Cu2AgCo [Pmm2] / PBEsol / DOS within ~0.4 eV of E_F: 0.843 states/eV per atom / degree of spin polarisation around E_F: -59.78 % / G_VRH: 51.20 GPa / VRH Young's modulus: 138.5 GPa / maximum local spin moment: 1.510 μ_B / Voigt-Reuss-Hill Poisson ratio ν_VRH: 0.353
Ni3PtCo2Fe2 [P4mm], Au_Co, on 1 of 8 sublattice sites / PBE / DOS within ~0.4 eV of E_F: 0.839 states/eV per atom / degree of spin polarisation around E_F: -53.57 % / total spin moment m_s of the cell: 43.91 μ_B / maximum local spin moment: 2.978 μ_B
ordered W0.75Mo0.25Si2 [Pmmm], neutral V_Si (next to 2 Mo, 5 Si and 3 W), 24-site supercell / PBE / DOS within ~0.4 eV of E_F: 0.372 states/eV per atom
MnP-type PtSi, Ge_Si, dopant: Ge, 6.25% / PBE / DOS within ~0.4 eV of E_F: 0.263 states/eV per atom
SnAgSc [P-62m] / PBEsol / DOS within ~0.4 eV of E_F: 0.298 states/eV per atom
ZrTiS2Se2 [P-3m1] / PBE+D3(BJ) / DOS within ~0.4 eV of E_F: 0.275 states/eV per atom
GeSe2 [P-3m1], Cr_Ge, on 1 of 9 sublattice sites / LDA (remark: doubtful) / DOS within ~0.4 eV of E_F: 0.532 states/eV per atom
Ta2HfC3 [P-3m1], B_C (next to 3 Hf and 3 Ta), on 1 of 12 sublattice sites / PBE / DOS within ~0.4 eV of E_F: 0.271 states/eV per atom